DFT results

## AlIn3O6 in R32, R3 order with 38% unlike pairs
DFT (PBE) results
remark: doubtful: it includes the strain energy of another functional's geometry
energy per atom referenced to the R3-ordered phase with 50% unlike pairs: 6.429 meV/atom

## SnSb2O6 in R3, R3 chemical order, 45% hetero-pairs
DFT (PBEsol) results
energy per atom referenced to the R3-ordered phase with 50% unlike pairs: -7.520 meV/atom